Computed values

DFT-r2SCAN gives CaB4O7 [Cmcm] (remark: without LO-TO splitting) a highest zone-center phonon of 1232 cm-1. MACE-MPA-0 (machine-learned potential) predicts that CsSnI2Br perovskite [P4/mmm] has a bulk modulus of 18 GPa. DFT-PBEsol predicts that Zr2Nb3CrN6 [P3m1] (spins ferromagnetic) has a lattice constant a of 3.118 Å, a lattice constant c of 15.04 Å, a density of 7.834 g/cm³ and a mean distance to the nearest neighbour of 2.173 Å. r²SCAN+rVV10 gives HfPd2Se6 [C2/m] a shortest distance from Pd to its first shell of neighbours of 2.478 Å and a longest distance from Pd to its first shell of neighbours of 2.563 Å.